Calculated properties

Task: estimate the r2SCAN result for cleavage through a sheet of interstitial H in the (001) plane of MoSi2 [I4/mmm] (C11b structure, 2.44 H per nm² or 1 per 4 primitive cells of the plane, neutral cell, cut between atomic planes 1.33 Å apart, with Si outermost on both sides) (remark: not checked against measurements).
Answer: change in unrelaxed cleavage energy per H atom with respect to the pristine crystal -0.48 eV, maximum traction under rigid separation 35.3 GPa and relative change in peak traction with respect to the pure crystal -0.1 %